DFT results

Mg5Ni3 [C2/c, no. 15] by r2SCAN meta-GGA => free-carrier plasma frequency 4.10 eV, rms band velocity at the Fermi level 5.04 ×10⁵ m/s, figure of merit ρ0λ 15.3 ×10⁻¹⁶ Ω m², plasma frequency along the direction where it is lowest 3.77 eV, ωp,max 4.61 eV, product of bulk resistivity and mean free path (ρ0λ) along the optimal axis 12.3 ×10⁻¹⁶ Ω m²
Zr5Ga2Sb [I4/mcm, no. 140] by r2SCAN meta-GGA => free-carrier plasma frequency 2.52 eV, rms band velocity at the Fermi level 2.36 ×10⁵ m/s, figure of merit ρ0λ 19.7 ×10⁻¹⁶ Ω m², plasma frequency along the direction where it is lowest 2.17 eV, ωp,max 2.67 eV, product of bulk resistivity and mean free path (ρ0λ) along the optimal axis 18.0 ×10⁻¹⁶ Ω m²
Ba2AgTe4 [P-4m2, no. 115] by r²SCAN+rVV10 => free-carrier plasma frequency 4.34 eV, rms band velocity at the Fermi level 7.76 ×10⁵ m/s, figure of merit ρ0λ 27.8 ×10⁻¹⁶ Ω m², plasma frequency along the direction where it is lowest 0.53 eV, ωp,max 5.30 eV, product of bulk resistivity and mean free path (ρ0λ) along the optimal axis 19.1 ×10⁻¹⁶ Ω m²
Rh4PdPt5 [P4/mmm, no. 123] by r2SCAN meta-GGA => free-carrier plasma frequency 6.25 eV, rms band velocity at the Fermi level 4.21 ×10⁵ m/s, figure of merit ρ0λ 5.95 ×10⁻¹⁶ Ω m², plasma frequency along the direction where it is lowest 5.18 eV, ωp,max 6.72 eV, product of bulk resistivity and mean free path (ρ0λ) along the optimal axis 4.98 ×10⁻¹⁶ Ω m²